First-principles data

Formula; Symmetry; Case; Theory; Remark; Result
Ca3 S2 Se1; P6̄m2, No. 187; -; DFT-LDA; doubtful: it includes the strain energy of another functional's geometry; formation energy per atom -2.17 eV atom⁻¹
Al2 As3 Ga1 In3 Sb3; Cm, No. 8; point defect Ge_In (site 2 of 2), doped with 16.7% germanium; r2SCAN meta-GGA; -; "lattice parameter along the a axis 7.461 Å; lattice parameter b 12.91 Å; lattice parameter c 7.529 Å; average distance from the dopant site to its 4 nearest neighbors 2.603 Å; atomic volume change ΔΩ/Ω0 -1.008 %"
Pt4 Ru1(110); I4/mmm, No. 139; film thickness 7.8 Å; DFT (PBE); -; density of electronic states g(E) within roughly 0.2 eV on either side of the Fermi level 1.411 states/eV per atom
rock-salt lanthanum monophosphide(001); -; film thickness 12.0 Å; DFT (PBEsol); -; "mean nearest-neighbor separation 2.921 Å; distance between the top and bottom atomic planes of the slab 8.861 Å; minimum interatomic distance 2.902 Å"